Q: What does r2SCAN+rVV10 give for a vacuum-separated HfO$_2$ ($\bar{1}$11) slab containing 6 cation layers and constructed from the monoclinic structure (space group P21/c) (with 2 H2O taken up on each face, doped with 2 N for O and 1 O vacancy per 44 Å² cell, dopants in the second cation layer) (remark: not checked against measurements)?
A: The mean number of cations bound to N is 4, the ⟨d$_{bond}$⟩ of N is 2.120 Å, the mean N Bader charge is -1.69 e, the shortest distance from O vacancy to N is 2.25 Å, the shortest N–N distance is 3.69 Å and the average change in the vectors between bonded atoms far from any dopant is 0.00 Å.